compound, space group, case, theory, work function [eV]
Fe3Al, I4/mmm, "(100) surface, 4.0 Å film", DFT (PBEsol), 4.75
(100)-oriented NbW4Mo surface, "C2/m, No. 12", film thickness 15.5 Å, DFT (LDA), 4.54
(110)-oriented YAlSi surface, "I41md, No. 109", film thickness 7.2 Å, HSEsol, 3.93
(100)-oriented RhPtNi2 surface, "I-4m2, No. 119", film thickness 5.5 Å, TASK, 4.54